the orthorhombic GeSiZr (010) surface (Cmcm) (sites: 1) was studied in RPA, on RPBE's structures, where its E_ads(Cl) from the RPA equals -0.41 eV.

Within RPA, on RPBE's structures, the rhombohedral As₂Cu₄K (0001) surface (R-3m) (sites: 1) (remark: relaxed again to a volume 8% larger than its try's) is found to have an E_ads(Cl) from the RPA of -2.91 eV.

Within RPA, on RPBE's structures, the monoclinic C₄N₃Ti₈ (001) surface (C2/m) (sites: 1) is found to have an E_ads(Cl) from the RPA of -2.53 eV.